Computed values

PBEsol predicts that hexagonal TiZnAl (P63/mmc) (uniaxial strain ∥ [1-100]: +1%) has a volume of 15.2 Å³/atom.